With GGA-PBEsol, we obtain for a neutral Sn-site vacancy (V_Sn) (next to 3 Ge and 1 Sn) in monoclinic ordered Sn0.5Ge0.5 [Cm] (36-atom cell, Ge-rich) (remark: doubtful: a label or description may not fit the structure that was computed) a formation energy of 1.68 eV.

Calculations on a neutral Ta-site vacancy (V_Ta) (6-fold site) in monoclinic Ta6CoC3S6 [C2/m] (32-atom cell, from the pure elements) with GGA-PBEsol yield a formation energy of 4.42 eV.